[PBEsol at r²SCAN's lattice] alpha-Al2O3 in R-3c, C on Al's site, charge +1, C3 symmetry: mean C–O distance (defect C to 3 O neighbours) = 1.302 Å
[RPBE] theta-Al2Cu in I4/mcm, point defect Cr(Al) (remark: not checked against measurements): defect relaxation volume = -1.9 Å^3, m_loc (solute) = 3.3 μB, defect-induced magnetic moment change ΔM = 3.5 μB, strain derivative of the formation energy under tensile biaxial strain in the (001) plane = -13 meV/%, strain coefficient of the formation energy for uniaxial stress along [100], tension positive = -4 meV/%